Formula  Space group  Theory  Result
PbAcCu2F8  I-4  r²SCAN+U  Fermi-level DOS projected onto Pb 6s orbitals (per eV per Pb atom) 0.022; Fermi-level DOS projected onto Pb 6p orbitals (per eV per Pb atom) 0.030; Fermi-level DOS projected onto Cu 3d orbitals (per eV per Cu atom) 4.33; Fermi-level DOS projected onto Ac 6d orbitals (per eV per Ac atom) 0.036; Fermi-level DOS projected onto Ac 5f orbitals (per eV per Ac atom) 0.021; Fermi-level DOS projected onto F 2p orbitals (per eV per F atom) 0.16
Fe3Co  Cmmm  DFT (r2SCAN)  Fermi-level DOS projected onto Fe 3d orbitals (per eV per Fe atom) 0.39; Fermi-level DOS projected onto Co 3d orbitals (per eV per Co atom) 0.21
Ba2Zn3In4Ga  P-4m2  DFT (r2SCAN)  Fermi-level DOS projected onto Ba 5d orbitals (per eV per Ba atom) 0.44; Fermi-level DOS projected onto Zn 3d orbitals (per eV per Zn atom) 0.009; Fermi-level DOS projected onto In 5s orbitals (per eV per In atom) 0.040; Fermi-level DOS projected onto In 5p orbitals (per eV per In atom) 0.43; Fermi-level DOS projected onto Ga 4s orbitals (per eV per Ga atom) 0.034; Fermi-level DOS projected onto Ga 4p orbitals (per eV per Ga atom) 0.22
VIr5Ga4  P4/mmm  DFT (r2SCAN)  Fermi-level DOS projected onto V 3d orbitals (per eV per V atom) 1.06; Fermi-level DOS projected onto Ir 5d orbitals (per eV per Ir atom) 0.31; Fermi-level DOS projected onto Ga 4s orbitals (per eV per Ga atom) 0.053; Fermi-level DOS projected onto Ga 4p orbitals (per eV per Ga atom) 0.096